Calculated properties

| formula | symmetry | system | functional | remark | result |
|---|---|---|---|---|---|
| α-cristobalite SiO2 (101) slab, Si-H coverage 4.9 nm⁻² | - | etch step (*O)3SiH + HF(g) + H2O(g) → (*O)2SiHF + *OH + H2O(g) (HF breaking the Si-O back bond, with H2O as the proton's relay), periodic slab with a lateral area of 1.63 nm² | r2SCAN+rVV10 | - | lower bound on the transition state's imaginary frequency 373 cm-1 |
| amorphous HfO2 bearing 6.7 OH groups per square nanometer | - | S atom (in a molecule with no bond to the surface; bonded to 2 C) of intact adsorbed thiophene, at a coverage of 0.84/nm² | r2SCAN ΔSCF on r2SCAN+rVV10 geometries | its lab check passed, but had no case like this; one small patch, and a learned potential made the glass | core-level S 2p3/2 binding energy (from the vacuum level of the adsorbate-free surface, calibrated to one measured line) 168.88 eV |
| the reaction RuCp2* → Ru(cyclo[CCHCHCHCH])(Cp)* + H* on Ru(10-15) precovered with 1.8 (Cp) per nm² | - | 1.69 nm² cell | harmonic transition-state theory on r2SCAN+rVV10//rev-vdW-DF2 | the same calculation in rev-vdW-DF2 missed its lab check on clean surfaces' barriers; may be too fast, as any rise to the separated fragments isn't counted | log10 of the reaction probability per collision from the gas (300 °C, if the layer doesn't block it) 0.0 |
| monoclinic zirconia | No. 14 | F_O-Si_Zr complex, charge -1, on the O site with 4 Zr at 2.15 to 2.27 Å, atom: F with 3 Zr at 2.19 to 2.29 Å, 3 O at 2.44 to 2.59 Å and 1 Si at 2.71 Å, part of the defect | PBEsol ΔSCF on r2SCAN geometries | such values missed their lab check, which had only other elements | core-level F 1s binding-energy shift (relative to F on O's site at charge +1) -0.76 eV |
| the aqueous cleavage of the Si-N bond of SiF3-N(CH3)SiH3 (a cluster model of SiCN) by HF with H3O⁺ | - | 3 further explicit waters, etchant at 1 mol/L, its parts already together, associative path | LC-ωPBE-D3(BJ)/SMD//B3LYP-D4 | this method missed its lab check | Gibbs energy of the reactant complex relative to the separated reactants (25 °C) 33.2 kJ/mol; Gibbs energy of the first transition state relative to the separated reactants (Si-F forms and H transfer, 25 °C) 53.7 kJ/mol; Gibbs energy of the first intermediate relative to the separated reactants (adduct, 25 °C) 34.9 kJ/mol; Gibbs energy of the second intermediate relative to the separated reactants (adduct, 25 °C) -27.7 kJ/mol; Gibbs energy of the product complex relative to the separated reactants (25 °C) -77.1 kJ/mol |
| reaction Cu(hfac)(cod)(g) + 1/2 CH3CH2OH(g) → Cu(s) + Hhfac(g) + cod(g) + 1/2 CH3CHO(g) | - | Hhfac: hexafluoroacetylacetone (enol), cod: 1,5-cyclooctadiene, hfac: hexafluoroacetylacetonate | r2SCAN+rVV10//rev-vdW-DF2 | this method missed its lab check, putting depositions too far uphill | electronic reaction energy 0.56 eV; reaction free energy with each gas at 1 bar (200 °C) -0.37 eV; reaction free energy with each gas at 1 bar (300 °C) -0.55 eV; reaction free energy with each gas at 1 bar (400 °C) -0.72 eV |
| bare Si(111), with adatoms and rest atoms (2×2) | - | O atom (bonded to C, and to Si of the surface; accepting an H bond from O) of intact adsorbed acetylacetone (enol), coverage 0.65 per nm² | r2SCAN on r2SCAN+rVV10 geometries | the real surface's full reconstruction is left out; at best metastable, as a reacted form is lower | Bader charge of O (ground state) -1.40 e; Bader charge of O (with the core hole, counting its charge) -0.83 e; adsorbate's gain of Bader electrons with the core hole (which overstates the charge transfer) 0.30 |
| zincblende gallium phosphide | - | Ti_Ga center, spin-polarized, total moment 0 μB at charge state +1 and 1 μB at charge state 0 | HISS | such values missed their lab check | emission width at 0 K (electron capture at charge +1) 0.19 eV |
| niobium carbide (NbC) | No. 225 | Cd diffusion by exchange with a vacancy, Nb-site substitutional–vacancy pair, vacancy also on the Nb site | r2SCAN | not checked against measurements | solute-vacancy binding energy (positive if they attract) -0.03 eV |
| zircon-type ZrSiO4 | - | F_O center, charge 0, spin 1/2, about Cs symmetry, nucleus: O with 1 Si at 1.63 Å and 2 Zr at 2.20 to 2.26 Å, 2.26 Å from the atom with the most spin | r2SCAN on HSE06 geometries | this charge is never the stable one | net spin on the atom (in its Voronoi cell) 0.024 electrons |
| heavily doped AlP (F-43m) with 1.56% substitution of Al by Mg ([Mg] = 3.8×10²⁰ cm⁻³) | - | periodic dopants in the neutral charge state, lattice vectors of the r2SCAN-relaxed undoped host, spin-orbit effects omitted | TASK on r2SCAN geometries | not checked against measurements | band velocity relative to the undoped band's (corrected for the array's band folding, at the Fermi surface) 0.85; spectral weight kept by the unfolded band (at the Fermi surface) 76 %; share of the band on Mg (at the Fermi surface) 0.9 %; share of the band on the replaced atom before doping (at the Fermi surface) 0.2 % |
| AlN(10-10), with one F on each top Al and one H on each top N | - | Mo atom (bonded to 2 O and 2 Cl, and to 2 F of the surface) of intact adsorbed MoO2Cl2, coverage 1.08 per nm² | r2SCAN ΔSCF on r2SCAN+rVV10 geometries | not checked against measurements; less sure for a transition metal in a compound | core-level Mo 3d5/2 binding-energy shift (relative to Mo bonded to 2 O and 2 Cl in gaseous MoO2Cl2) -1.07 eV; initial-state part of the Mo 3d5/2 shift (relative to Mo bonded to 2 O and 2 Cl in gaseous MoO2Cl2) -0.09 eV; final-state (screening) part of the Mo 3d5/2 shift (relative to Mo bonded to 2 O and 2 Cl in gaseous MoO2Cl2) -0.98 eV |
| clean Ir(111) | - | gain peak (mostly the Si-H stretch of SiH bonded to three Ir) in the infrared difference spectrum (after less before, reacting groups only, field normal to the surface, 20 cm-1 line width) of the step SiH2Cl* → SiH2* + Cl* (earlier: SiH2Cl2 dissociates at its bond to Cl), lateral cell size 1.0 nm² | r2SCAN+rVV10 | not checked against measurements; one H had left the Si atom beforehand, which the equation doesn't show; the product may have lower forms | infrared intensity gained (per cell, as that of one line of the same height) 15 km/mol |
| an O vacancy near the interface of HfO2/SiO2 on Si(001) (model 2) | - | 2.8 Å into the amorphous SiO2 from interface 3, the second interface of SiO2 with HfO2, at a site bonded to 2 Si | HSE06 | one site in one model; shallow levels aren't counted | stable charge across the gap of Si 0.00 e |
| a-GaZnO (Ga:Zn = 1:2) | - | Zn atom (bonded to 4 O and 1 H; to 4 O without the defect; 1.85 Å from the defect) at an O vacancy with one H 2.8 Å away (charge -1; as H on metal; the missing O was bonded to 3 Ga; the metals nearest to the vacant site are Ga at 1.5 Å, Ga at 1.6 Å, Ga at 2.5 Å, Zn at 3.3 Å and Zn at 3.7 Å) | r2SCAN | not checked against measurements; a learned potential made the glass; metals trap two of the electrons, and in HSE06 such forms are almost never as stable as charge +1; without the cell's charged background, about 0.2 eV higher per unit of positive charge; with the core hole its sign may differ | initial-state Zn 1s binding-energy shift (relative to its element's mean in the defect-free film) -0.19 eV; initial-state Zn 1s binding-energy shift (relative to the same atom without the defect) -0.45 eV |